DFT results

Compound, Symmetry, Case, Functional, Calculated bandgap energy [eV]
KRhSe2, R-3m, "(11-20) surface, 9.6 Å film", HSE06 hybrid DFT, 0.9